Simulation summary

GaN(10-10) facet whose top Ga atoms each carry one NH2 and whose top N atoms each carry one H, etch step *Ga + *NH2 + HF(g) → *Ga-F + NH3(g) (HF turning NH2 into NH3), simulation cell of 0.99 nm² by HSE06-D3(BJ)//r2SCAN+rVV10 (remark: not checked against measurements; a barrierless path may exist; a higher saddle may lie on the way; the saddle covers only a later part of the step; the saddle covers only part of the step) -> reverse activation energy relative to the adsorbed products 0.76 eV
interface between Si4O5N2 and Si(001), Si dangling bond (backed by three Si, a centre of the Pb family) near the interface, 0.9 Å into the Si from interface 1, total charge 0, reaction: Si-H + HF → Si-F + H2 by HSE06 hybrid DFT (remark: one path at one site in one model; not checked against measurements) -> activation energy of the reverse reaction 1.96 eV
oxygen vacancy near the a-Al2O3/a-InGaZn4O7 interface, 0.7 Å into the amorphous Al2O3 from interface 1, total charge +2, reaction: H in the O vacancy + H on a nearby anion → the vacancy + H2 by HISS (remark: one path at one site in one model; the H2 is bound to the site; not checked against measurements) -> activation energy of the reverse reaction 0.73 eV
a Si dangling bond (backed by three O) near the interface of SiO2 on Si(001) (model 4), 3.3 Å into the amorphous SiO2 from interface 1, total charge 0, reaction: Si• + H2 → Si-H + H by r2SCAN meta-GGA (remark: one path at one site in one model; the products have a lower arrangement; the same calculation in HSE06 missed its lab check) -> activation energy of the reverse reaction 0.20 eV, energy of reaction (final minus initial state) 0.31 eV
AlN(10-10) with all outermost Al and N atoms singly capped by F and H respectively, etch step *AlF + HF(g) → *AlF-F + H (on 1 N) (HF splitting its H-F bond), simulation cell of 0.93 nm² by HSE06-D3(BJ)//r2SCAN+rVV10 (remark: not checked against measurements; a higher saddle may lie on the way; the saddle covers only a later part of the step; the saddle covers only part of the step) -> activation energy of the reverse reaction 1.04 eV
V_O defect in the interface region of a-SiO2 on a-InGaZnO4, interface model 2, 1.2 Å into the amorphous InGaZnO4 from interface 1, total charge 0, reaction: the O vacancy + H2 → 2 H on its cations by HSE06 hybrid DFT (remark: one path at one site in one model; an end point may not be fully relaxed; the products have a lower arrangement; not checked against measurements) -> activation energy of the reverse reaction 0.93 eV, energy of reaction (final minus initial state) 0.18 eV
Co(0001) at a terrace loading of 1.2 Br/nm², etch step *Co + *Br → CoBr(g) (the Co is an adatom, and takes Br from the terrace), surface area of 0.84 nm² per cell by rev-vdW-DF2//r2SCAN+rVV10 (remark: not checked against measurements; the product is barely a minimum) -> reverse activation energy from the adsorbed products 0.00 eV
near-interface Si dangling-bond defect (two Ge neighbors, one O neighbor) in HfO2/SiO2/strained Si0.75Ge0.25(001) (lattice-matched in plane to Si), 0.4 Å into the Si0.75Ge0.25 from interface 4, the lower (001) face of Si0.75Ge0.25 against SiO2, total charge 0, reaction: among the atoms of Si-Cl + H2O, a step that breaks Si-Cl and forms Si-O, Hf-Cl and Cl-H by RPBE (remark: one path at one site in one model; a more direct path may be much lower; not checked against measurements) -> activation energy of the reverse reaction 1.17 eV
Si dangling bond with three Si back-bonds in the near-interface region of Si(001) covered by HfO2, 0.6 Å into the Si from interface 1, the upper (001) face of Si against HfO2, total charge +1, reaction: among the atoms of Si-H + H on an anion, a step that breaks Si-H and O-H and forms Si-H and O-H by r2SCAN meta-GGA (remark: one path at one site in one model; a more direct path may be much lower; the end is hardly a minimum; the end differs between HSE06 and r2SCAN; the same calculation in HSE06 missed its lab check) -> activation energy of the reverse reaction 0.02 eV
a regular O atom near the interface of amorphous Al2O3 on amorphous InGa3Zn2O8, 1.2 Å into the amorphous Al2O3 from interface 1, total charge +1, reaction: O-H → H on another O, sought towards the channel's middle by r2SCAN meta-GGA (remark: one path at one site in one model; the products have a lower arrangement; not checked against measurements) -> activation energy of the reverse reaction 0.94 eV
otherwise H-passivated Ge(110) surface, reaction SiH3* + H* → SiH2* + H2(g) (elimination from an adsorbed fragment; the group's H leaves with the other site's H) at two bonded surface atoms (Ge-SiH3 and Ge-H), A = 1.36 nm² per surface cell by r2SCAN+rVV10 (remark: not checked against measurements; other bonds change too) -> reverse activation energy from the adsorbed products 0.63 eV
regular N atom near the interface of nitrided SiO2 on the polar faces of 4H-SiC, 1.1 Å into the amorphous SiO2 from interface 1, the Si face, (0001), of 4H-SiC against nitrided SiO2, total charge +1, reaction: H in a bond of the channel → H on the interface's N by HISS (remark: one path at one site in one model; the products have a lower arrangement; not checked against measurements) -> activation energy of the reverse reaction 1.40 eV, energy of reaction (final minus initial state) -0.83 eV
Ga DB (As_2O back-bonded) near Al2O3/In0.5Ga0.5As(001) with cation termination, 0.5 Å into the In0.5Ga0.5As from interface 2, the lower cation-terminated (001) face of In0.5Ga0.5As against Al2O3, total charge 0, reaction: Ga• + H2 → Ga-H + H by r2SCAN meta-GGA (remark: one path at one site in one model; the released atom ends up bonded, not free; the end is hardly a minimum; not checked against measurements) -> activation energy of the reverse reaction 0.02 eV
OH-terminated amorphous SiO2 (4.1 OH/nm²), reaction O-SiH(NMe2)2* → O-SiH(NMeCH2)* + HNMe2 (hydrogen transfer between ligands; following O-H* + SiH(NMe2)3 → O-SiH(NMe2)2* + HNMe2; the grafted Si is bonded to one O of the surface), A = 1.45 nm² per surface cell by r2SCAN+rVV10 (remark: not checked against measurements; one patch of a glass that a learned potential made; other bonds change too) -> reverse activation energy from the adsorbed products 1.10 eV, effective energy barrier including the desorption step (largest climb from any state to any later state) 2.90 eV
bare (-111) surface of monoclinic ZrO2, etch step PF3(g) → F (on 1 Zr) + PF2 (on 1 O and 2 Zr) (PF3 breaking its P-F bond), simulation cell of 1.33 nm² by rev-vdW-DF2//r2SCAN+rVV10 (remark: not checked against measurements; the path starts from an adduct; the saddle covers only a later part of the step; the saddle covers only part of the step) -> activation energy of the reverse reaction 0.06 eV
hydrogen-terminated Si(001)-2×1 surface with one phosphorus atom just beneath the reaction site, reaction BH3(g) + H* → BH2* + H2(g) (exchange with a surface group; the two bonds swap partners) at a surface Si atom, A = 2.36 nm² per surface cell by rev-vdW-DF2//r2SCAN+rVV10 (remark: not checked against measurements; a higher saddle may lie on the way; a state may be no true minimum; the saddle covers only a later part of the step) -> reverse activation energy from the adsorbed products 0.14 eV